Calculated properties

Q: What does PBEsol give for the (11-21) surface of CaRh3Ga2 [P6/mmm]?
A: The E_surf is 1.58 J m⁻².

Task: estimate the r2SCAN result for a (0001)-oriented surface of Gd2 O2 Se3 V2 [R-3m, no. 166] (alternative termination) (remark: perhaps lowered by a distortion).
Answer: E_surf 1.70 J m⁻²

Q: What does r2SCAN+rVV10 give for a (102)-oriented surface of Mg1 P2 Sn1 [I-42d, no. 122]?
A: The E_surf is 0.93 J m⁻².

Q: What does r2SCAN+U+rVV10 give for a (111)-oriented surface of Ba1 Cu1 O2 [Cmcm, no. 63]?
A: The E_surf is 0.76 J m⁻².

Q: What does r2SCAN give for a (001)-oriented surface of Ra1 Se3 Si1 [Pnma, no. 62]?
A: The E_surf is 0.27 J m⁻².

Q: What does r2SCAN give for a (010)-oriented surface of Ni1 Y1 Zn11 [C2/m, no. 12] (ISPIN = 1)?
A: The E_surf is 1.26 J m⁻².

Task: estimate the r2SCAN+rVV10 result for the (110) surface of chalcopyrite ZnGeP2 [I-42d].
Answer: E_surf 1.04 J m⁻²

Q: What does r2SCAN give for the (11-3) surface of Ca2CoTaO6 [P21/c] (no spin)?
A: The E_surf is 1.60 J m⁻².

Q: What does r2SCAN give for a (001)-oriented surface of Ag2 Bi1 F4 I1 [P4/mmm, no. 123] (remark: may be polar)?
A: The E_surf is 0.90 J m⁻².

Q: What does r2SCAN give for a (110)-oriented surface of B3 Be1 Ga1 O7 [C2/m, no. 12]?
A: The E_surf is 1.20 J m⁻².

Task: estimate the r2SCAN result for a (1-10)-oriented surface of Cl12 Cr2 Na1 Tl3 V2 [P1, no. 1] (remark: may be polar).
Answer: E_surf 0.12 J m⁻²

Q: What does r2SCAN+rVV10 give for a (110)-oriented surface of F1 N1 Zn2 [I-42d, no. 122]?
A: The E_surf is 1.19 J m⁻².